First-principles data

Al on C's site next to a vacancy of C in C (space group Fd-3m) (charge -1, spin 1, about D3d symmetry, nucleus: C with 4 C at 1.51 to 1.55 Å, 1.51 Å from the atom with the most spin, mean of 12 alike) was studied in r²SCAN on HSE06 geometries (remark: in a test radical the isotropic part was over 25% off the all-electron value), where its isotropic ¹³C hyperfine coupling a equals -2.73 MHz and its axial ¹³C hyperfine coupling b (A∥ = a + 2b) equals 0.91 MHz.
Within HSE, F_C–Ti_Si in 4H-SiC (4H polytype, charge 0, spin 1/2, on the hexagonal site of Si and the quasi-cubic site of C, about Cs symmetry, nucleus: C with 4 Si at 1.85 to 1.89 Å, 3.53 Å from the atom with the most spin, mean of 2 alike) is found to have an isotropic ¹³C hyperfine coupling a of 9.96 MHz, an axial ¹³C hyperfine coupling b (A∥ = a + 2b) of 1.93 MHz, a net spin on the atom (in its Voronoi cell) of 0.016 electrons, a net s spin on the atom (in its PAW sphere) of 0.002 electrons and a net p spin on the atom (in its PAW sphere) of 0.008 electrons.